## TaWS₄ (P6̄m2), Sb(W), substituted fraction x = 1/4
PET-OMat-S (machine-learned potential) results
remark: doubtful: it includes the strain energy of another functional's geometry
substitution energy: 4.62 eV